Calculated properties

dissociative electron attachment to gas-phase BH₂(PH₃) producing BH₂⁻ and PH₃ was studied in r2SCAN-D4//ωB97X-D3(BJ) (remark: not checked against measurements; a ground state's spin is unsure), where its thermochemical threshold energy at 0 K equals 1.22 eV. the appearance of Cl⁺ from gaseous LaCl₃(C₂H₄) under electron impact (co-products: LaCl₂(C₂H₄) + 2 e⁻) was studied in B2GP-PLYP-D3(BJ)//ωB97X-D3(BJ) (remark: not checked against measurements), where its thermochemical threshold energy at 0 K equals 17.72 eV. Within B2GP-PLYP-D3(BJ)//ωB97X-D3(BJ), the gas-phase dissociative ionization e⁻ + Se(NH2)(OiPr) → Se(OiPr) + NH2⁺ + 2 e⁻ (remark: not checked against measurements) is found to have a thermochemical threshold energy at 0 K of 13.56 eV. the gas-phase dissociative electron attachment e⁻ + WMe5 → WMe4⁻ + CH3 was studied in r2SCAN-D4//ωB97X-D3(BJ) (remark: not checked against measurements), where its thermochemical threshold energy at 0 K equals 1.63 eV. dissociative electron attachment to gas-phase ZrCl(NH₂) yielding Zr(NH₂)⁻ + Cl was studied in PBE0-D3(BJ)//ωB97X-D3(BJ) (remark: not checked against measurements; a ground state's spin is unsure), where its thermochemical threshold energy at 0 K equals 4.77 eV. Within B2GP-PLYP-D3(BJ)//ωB97X-D3(BJ), the gas-phase dissociative electron attachment e⁻ + Zn(Me-amd)2 → Zn(Me-amd) + Me-amd⁻ (Me-amd: N,N'-dimethylacetamidinato) (remark: not checked against measurements) is found to have a thermochemical threshold energy at 0 K of 2.05 eV. the appearance of Cl⁺ from gaseous HfCl(NH₃) under electron impact (co-products: Hf(NH₃) + 2 e⁻) was studied in r2SCAN-D4//ωB97X-D3(BJ) (remark: not checked against measurements), where its thermochemical threshold energy at 0 K equals 18.62 eV. dissociative electron attachment to gas-phase ZnFBr yielding ZnBr⁻ + F was studied in CCSD(T)//ωB97X-D3(BJ) (remark: not checked against measurements), where its thermochemical threshold energy at 0 K equals 3.02 eV. the gas-phase dissociative electron attachment e⁻ + GeCl(OEt) → GeCl⁻ + OEt was studied in r2SCAN-D4//ωB97X-D3(BJ) (remark: not checked against measurements; a structure keeps a stray imaginary mode), where its thermochemical threshold energy at 0 K equals 2.36 eV. the gas-phase dissociative electron attachment e⁻ + HiPr-fmd → (CH3)2CHNHCHNC(CH3)2⁻ + H (parent molecule: N,N'-diisopropylformamidine) was studied in PBE0-D3(BJ)//ωB97X-D3(BJ) (remark: not checked against measurements), where its thermochemical threshold energy at 0 K equals 3.41 eV. Within r2SCAN-D4//ωB97X-D3(BJ), the gas-phase dissociative electron attachment e⁻ + Ge(CH2tBu)Cl3 → Ge(CH2tBu)Cl2⁻ + Cl (remark: not checked against measurements) is found to have a thermochemical threshold energy at 0 K of 1.15 eV. the reaction HSCH₂CH₂SH(g) + e⁻ → HSCHCH₂SH⁺(g, rearranged) + H⁻(g) + e⁻ (parent molecule: 1,2-ethanedithiol) was studied in B2GP-PLYP-D3(BJ)//ωB97X-D3(BJ) (remark: not checked against measurements), where its thermochemical threshold energy at 0 K equals 10.23 eV. Within CCSD(T)//ωB97X-D3(BJ), the gas-phase dissociative electron attachment e⁻ + VH3 → VH2⁻ + H (remark: not checked against measurements) is found to have a thermochemical threshold energy at 0 K of 1.59 eV. the electron-attachment-induced cleavage of vapor-phase MnF₄ into neutral MnF₃ and the atomic fluorine anion was studied in r2SCAN-D4//ωB97X-D3(BJ) (remark: not checked against measurements), where its thermochemical threshold energy at 0 K equals -0.21 eV. the electron-attachment-induced cleavage of vapor-phase InCl(NH₂) into neutral In(NH₂) and the atomic chlorine anion was studied in CCSD(T)//ωB97X-D3(BJ) (remark: not checked against measurements), where its thermochemical threshold energy at 0 K equals -1.34 eV. Within B2GP-PLYP-D3(BJ)//ωB97X-D3(BJ), the electron-impact fragmentation of MoO₂H gas into the cation Mo(O)H⁺ and the atomic anion O⁻ (remark: not checked against measurements) is found to have a thermochemical threshold energy at 0 K of 13.13 eV. Within PBE0-D3(BJ)//ωB97X-D3(BJ), the gas-phase dissociative ionization e⁻ + TiCpMe2 → TiCpMe + CH3⁺ + 2 e⁻ (remark: not checked against measurements) is found to have a thermochemical threshold energy at 0 K of 12.42 eV. Within CCSD(T)//ωB97X-D3(BJ), the gas-phase dissociative ionization e⁻ + AlH2(OMe) → AlH(OMe) + H⁺ + 2 e⁻ (remark: not checked against measurements) is found to have a thermochemical threshold energy at 0 K of 17.20 eV. Within PBE0-D3(BJ)//ωB97X-D3(BJ), the gas-phase dissociative electron attachment e⁻ + AlMe2Et → AlMeEt + CH3⁻ (remark: not checked against measurements) is found to have a thermochemical threshold energy at 0 K of 3.44 eV. Within PBE0-D3(BJ)//ωB97X-D3(BJ), the gas-phase dissociative electron attachment e⁻ + RuH2Cl2 → RuHCl2⁻ + H (remark: not checked against measurements) is found to have a thermochemical threshold energy at 0 K of -0.08 eV. Within PBE0-D3(BJ)//ωB97X-D3(BJ), the electron-impact fragmentation of POCl₂ gas into the cation POCl⁺ and the atomic anion Cl⁻ (remark: not checked against measurements) is found to have a thermochemical threshold energy at 0 K of 9.24 eV. the gas-phase dissociative ionization e⁻ + TaCl4(OtBu) → TaCl4⁺ + OtBu + 2 e⁻ was studied in ωB97M-V//ωB97X-D3(BJ) (remark: not checked against measurements), where its thermochemical threshold energy at 0 K equals 11.47 eV. Within PBE0-D3(BJ)//ωB97X-D3(BJ), dissociative electron attachment to gas-phase WOF₄(AsH₃) yielding WOF₃(AsH₃)⁻ + F (remark: not checked against measurements; a ground state's spin is unsure) is found to have a thermochemical threshold energy at 0 K of 3.72 eV. Within ωB97M-V//ωB97X-D3(BJ), the electron-attachment-induced cleavage of vapor-phase GeH(CF₃) into neutral Ge(CF₃) and the atomic hydrogen anion (remark: not checked against measurements) is found to have a thermochemical threshold energy at 0 K of 2.15 eV. Within PBE0-D3(BJ)//ωB97X-D3(BJ), the gas-phase ion-pair formation e⁻ + BH2Et → BH2⁻ + C2H5⁺ + e⁻ (remark: not checked against measurements; a ground state's spin is unsure) is found to have a thermochemical threshold energy at 0 K of 12.00 eV. Within CCSD(T)//ωB97X-D3(BJ), the gas-phase dissociative ionization e⁻ + HfCl3(NMe2) → HfCl2(NMe2)⁺ + Cl + 2 e⁻ (remark: not checked against measurements) is found to have a thermochemical threshold energy at 0 K of 12.08 eV. Within PBE0-D3(BJ)//ωB97X-D3(BJ), the gas-phase ion-pair formation e⁻ + SiCl2(NEt2) → SiCl(NEt2)⁺ + Cl⁻ + e⁻ (remark: not checked against measurements) is found to have a thermochemical threshold energy at 0 K of 7.48 eV. the process e⁻ + BCl₃(NH₃) → BCl₂(NH₃)⁻ + Cl (DEA, gas phase, product anion as loosely associated fragments) was studied in ωB97M-V//ωB97X-D3(BJ) (remark: not checked against measurements), where its thermochemical threshold energy at 0 K equals 4.49 eV. Within CCSD(T)//ωB97X-D3(BJ), the electron-attachment-induced cleavage of vapor-phase SiOCl into neutral SiCl and the atomic oxygen anion (remark: not checked against measurements) is found to have a thermochemical threshold energy at 0 K of 4.17 eV. the gas-phase ion-pair formation e⁻ + BiF2 → BiF⁺ + F⁻ + e⁻ was studied in ωB97M-V//ωB97X-D3(BJ) (remark: not checked against measurements), where its thermochemical threshold energy at 0 K equals 8.82 eV. dissociative ionization of gas-phase OsO₂F₂ by electron impact to give OsO₂F⁺ + F + 2e⁻ was studied in B2GP-PLYP-D3(BJ)//ωB97X-D3(BJ) (remark: not checked against measurements), where its thermochemical threshold energy at 0 K equals 13.41 eV. the gas-phase dissociative electron attachment e⁻ + WH4 → WH3⁻ + H was studied in PBE0-D3(BJ)//ωB97X-D3(BJ) (remark: not checked against measurements), where its thermochemical threshold energy at 0 K equals 1.93 eV.